Task: estimate the GGA-PBEsol result for a (010)-oriented surface of monoclinic ScTe3Y (P2_1/m) (t_film = 4.2 Å).
Answer: VBM depth below vacuum 5.5 eV

Task: estimate the PET-OMat-S (machine-learned potential) result for a neutral Au monovacancy (VAu) in tetragonal AgAu2Mg2 (P4/mbm) (30-atom supercell, elemental reference states).
Answer: defect formation energy 1.0 eV

Q: What does GGA-PBEsol give for a (110)-oriented slab of AgAu2Zn (slab thickness of about 10 Å)?
A: The a is 4.217 Å, the b lattice parameter is 7.220 Å, the average nearest-neighbor distance is 2.687 Å and the separation of the outermost nuclei along the surface normal is 8.775 Å.

Q: What does rVV10 give for a nanosheet of monoclinic NbSe4Zr (P2/m) (2-layer stack)?
A: The E_vac − EF is 5.2 eV.